DFT results

crystal & case & theory & remark & reaction energy (each species adsorbed separately) [eV] \\
\hline
reaction Ir(MeCp)(cod)* → Ir(cyclo[CH2CH2CHCHCH2CHCHCH])(MeCp)* + H* on Ir(100) & cod: 1,5-cyclooctadiene & RPBE//rev-vdW-DF2 & this method puts whole depositions too far uphill; an adsorbate's ring lies on the surface, and has nearly left its metal; close to its periodic image, so may depend on the cell's size & -1.60 \\
cyclo[C(CH2)CHCHCHCH]_ad + O_ad → cyclo[C(CH)CHCHCHCH]_ad + OH_ad on the (100) surface of Rh & - & r2SCAN+rVV10//rev-vdW-DF2 & not checked against measurements & 0.26 \\